DFT results

HSE06 predicts that substitutional Cu on the Hf site (Cu<sub>Hf</sub>) in ordered Hf<sub>0.5</sub>Zr<sub>0.5</sub>O<sub>2</sub> (Pc) (polar orthorhombic phase, Hf and Zr in alternate (001) planes, charge 0, spin 3/2, about C1 symmetry, nucleus: Hf with 7 O at 2.01 to 2.36 Å, 4.01 Å from the atom with the most spin) (remark: a lower, rearranged state exists) has a net spin on the atom (in its Voronoi cell) of -0.009 electrons and a net d spin on the atom (in its PAW sphere) of -0.009 electrons.